Calculated properties

Task: estimate the DFT-r2SCAN result for Mn at the coincidence-site interface joining Ir(111) to TiN(001) (preferred site, area per solute 1.02 nm², surface cell ratio 16:11, relative rotation 4.3°, residual TiN strain 3.6% / 0.3%) (remark: an idealized interface, with no sites tried inside the TiN).
Answer: shortest Mn–N interatomic distance involving the solute 2.24 Å, shortest Mn–Ir interatomic distance involving the solute 2.72 Å, shortest Mn–Ti interatomic distance involving the solute 2.99 Å, Bader charge of the Mn solute 1.03 e, Hirshfeld spin moment of the Mn solute 3.77 Bohr magnetons and Voronoi cell volume of the Mn solute 14.8 Å^3